Computed values

- BaSe11O23 (Pc): r²SCAN+rVV10 E_f -0.93 eV atom⁻¹
- FeNaK3Cl6 (C2/m): r²SCAN+U+rVV10 E_f -1.83 eV atom⁻¹
- Pd3Ca5O12 (P-62m): PBEsol E_f -1.81 eV atom⁻¹
- GdHfRu6B4 (Pmmm): r2SCAN E_f -0.49 eV atom⁻¹
- BiLaRa2O6 (I4/m): r2SCAN E_f -2.55 eV atom⁻¹
- CsFe2O4 (P1): HSE06 E_f -1.50 eV atom⁻¹
- Hf2Ni2Sn (Pm): r2SCAN E_f -0.48 eV atom⁻¹
- VRbBr3 (P63/mmc): PBE E_f -1.26 eV atom⁻¹
- Al2V4O13 (C2): PBE E_f -2.48 eV atom⁻¹
- CsBr (F-43m): r²SCAN+rVV10 E_f -1.85 eV atom⁻¹ [observed: CsBr (CsCl type, Pm-3m): formation enthalpy = -94.3 kcal/mol, or -2.04 eV/atom (298 K)]
- CoICl (Cc): r²SCAN+U E_f -0.66 eV atom⁻¹
- Ir11Ni4Ti2Hf3 (P4/mmm): r2SCAN E_f -0.73 eV atom⁻¹
- VFeCoO5 (Pnma): r²SCAN+U E_f -1.89 eV atom⁻¹
- La2SbI2 (P-3m1): vdW-DF-cx E_f -1.42 eV atom⁻¹
- PtLiK (P4/nmm): r2SCAN E_f -0.21 eV atom⁻¹
- Hg3Ga2S2Cl8 (P-3m1): PBE E_f -0.85 eV atom⁻¹